DFT results

Q: What does GGA-PBEsol give for Sr2ZrTiO6 in Pmm2 (at 2 GPa)?
A: The theoretical VBM–CBM gap is 2.50 eV.